At the DFT (PBE) level, τ-boride Ni20Ti3B6 shows a lattice constant a of 10.51 Å. In experiments on it, a = 10.577 Å (Cr23C6 type (tau)).

At the PBE+U level, tetragonal MnK2As2O7 (P-421m, #113) shows a lattice constant a of 8.563 Å and a lattice constant c of 5.827 Å.

According to DFT (PBE), Ba2Zr2SSe5 (Amm2) has a lattice constant a of 6.407 Å, a lattice constant b of 7.216 Å, a lattice constant c of 12.41 Å, a density of 5.119 g/cm³ and a mean distance to the nearest neighbour of 2.821 Å.

At the DFT-LDA level, pyrargyrite silver thioantimonite shows a lattice constant a of 10.44 Å, a lattice constant c of 9.089 Å, a density of 6.287 g/cm³, a mean distance to the nearest neighbour of 2.403 Å, a shortest distance from Ag to its first shell of neighbours of 2.385 Å and a longest distance from Ag to its first shell of neighbours of 2.637 Å. In the lab, it shows a = 11.052, c = 8.718 Å (pyrargyrite, 299 K, X-ray diffraction) and a density of 5.85 g/cm³ (pyrargyrite, pure mineral).

According to DFT (PBE), rhombohedral Zr4HfC2N3 (R-3m, #166) (under uniaxial strain of +1.2% in the [0001] direction) has a lattice constant a of 3.269 Å, a lattice constant c of 40.60 Å, a density of 8.081 g/cm³, a mean distance to the nearest neighbour of 2.299 Å, a shortest distance from C to its first shell of neighbours of 2.308 Å and a longest distance from C to its first shell of neighbours of 2.310 Å.

At the rev-vdW-DF2 level, hexagonal BN (boron nitride) (P-6m2, #187) (-1.5% isotropic strain within the (0001) plane) shows a lattice constant a of 2.473 Å, a lattice constant c of 6.472 Å, a density of 2.405 g/cm³, a mean distance to the nearest neighbour of 1.428 Å, a shortest distance from B to its first shell of neighbours of 1.428 Å and a longest distance from B to its first shell of neighbours of 1.428 Å. Experimentally, unstrained BN (cubic (c-BN), F-43m) has a density of 3.49 g/cm³. Experimentally, unstrained BN (α, hexagonal, P-6m2) has a = 2.504, c = 6.661 Å.

At the DFT (PBE) level, rhombohedral AlTiPr2O6 (R-3, #148) (under uniaxial strain of -1% in the [0001] direction) shows a lattice constant a of 5.495 Å, a lattice constant c of 13.14 Å, a density of 6.563 g/cm³, a mean distance to the nearest neighbour of 2.028 Å, a shortest distance from Pr to its first shell of neighbours of 2.471 Å and a longest distance from Pr to its first shell of neighbours of 2.471 Å.

At the DFT (r2SCAN) level, monoclinic Zr5CN4 (C2/m, #12) (+1.6% isotropic strain within the (100) plane) shows a lattice constant a of 10.76 Å, a lattice constant b of 3.314 Å, a lattice constant c of 8.124 Å, a density of 6.934 g/cm³, a mean distance to the nearest neighbour of 2.290 Å and a shortest distance from Zr to its first shell of neighbours of 2.271 Å.

At the DFT (r2SCAN) level, cubic Rh3Hf (Pm-3m, #221) (under 8 GPa pressure) shows a lattice constant a of 3.873 Å, a density of 13.93 g/cm³, a mean distance to the nearest neighbour of 2.738 Å, a shortest distance from Hf to its first shell of neighbours of 2.738 Å, a longest distance from Hf to its first shell of neighbours of 2.738 Å and a change in volume of -3.026 %. Experimentally, Rh3Hf (Cu3Au type, Pm-3m) at ambient pressure has a = 3.912 Å.

At the DFT (PBEsol) level, rhombohedral NiCoSi4 (R-3m, #166) shows a lattice constant a of 3.770 Å, a lattice constant c of 18.48 Å, a density of 5.037 g/cm³, a mean distance to the nearest neighbour of 2.289 Å, a shortest distance from Si to its first shell of neighbours of 2.274 Å and a longest distance from Si to its first shell of neighbours of 2.666 Å.

According to DFT (PBE), hexagonal AgLa3SiS7 (P63, #173) (-0.5% isotropic strain within the (0001) plane) has a lattice constant a of 10.44 Å, a lattice constant c of 5.859 Å, a density of 4.668 g/cm³, a mean distance to the nearest neighbour of 2.437 Å, a shortest distance from La to its first shell of neighbours of 2.919 Å and a longest distance from La to its first shell of neighbours of 3.730 Å. In the lab, unstrained AgLa3SiS7 (hexagonal, P63) shows a = 10.421 Å.

At the DFT (PBE) level, CaPbZr2O6 (P4/mmm) shows a lattice constant a of 4.158 Å, a lattice constant c of 8.326 Å, a density of 6.064 g/cm³ and a mean distance to the nearest neighbour of 2.240 Å.